Simulation summary

We ran r²SCAN+D3(BJ)-ATM on C4H10N2O4 in Pccn ((010) biaxial strain, ε = -1%) and found that its strain energy per atom is 0.170 meV atom⁻¹ and its average in-plane stress (σxx + σyy)/2 (tensile > 0) is -0.319 GPa.

When ramsdellite O2Ti in Pnma (uniaxially strained by +3% along [010]) is calculated with PET-OMAD-S (machine-learned potential), the strain energy per atom is 9.635 meV atom⁻¹ and the σ_uniaxial (tensile > 0) is 8.977 GPa.

When RhNiPt2Al4 in Imm2 (-0.8% uniaxial strain along [010]) is calculated with MACE-MPA-0 (machine-learned potential) (remark: doubtful: it relaxed to a cell whose proportions differ from the given one's by over 8%), the strain energy per atom is 0.236 meV atom⁻¹ and the σ_uniaxial (tensile > 0) is -0.733 GPa.

We ran GFN1-xTB (tight binding) on SiSn in P3m1 ((0001) biaxial strain, ε = -0.75%) and found that its strain energy per atom is 1.001 meV atom⁻¹ and its average in-plane stress (σxx + σyy)/2 (tensile > 0) is -0.793 GPa.

When PdSi2Ti in P4/mmm ((001) biaxial strain, ε = +1%) is calculated with MACE-MPA-0 (machine-learned potential), the strain energy per atom is 1.233 meV atom⁻¹ and the average in-plane stress (σxx + σyy)/2 (tensile > 0) is 1.364 GPa.

When MoNbTe4 in P-3m1 (+2% biaxial strain parallel to (0001), zero out-of-plane strain) is calculated with r²SCAN+rVV10 (remark: doubtful: two programs disagree under rev-vdW-DF2), the strain energy per atom is 9.014 meV atom⁻¹.

When CrIr7 in Fm-3m (+1.5% biaxial strain in the (111) plane) is calculated with PET-OMat-S (machine-learned potential), the strain energy per atom is 13.43 meV atom⁻¹ and the average in-plane stress (σxx + σyy)/2 (tensile > 0) is 9.732 GPa.

When AlIn5P5Sb in Pmm2 (uniaxially strained by +1% along [100]) is calculated with MACE-MPA-0 (machine-learned potential), the strain energy per atom is 0.610 meV atom⁻¹ and the σ_uniaxial (tensile > 0) is 0.725 GPa.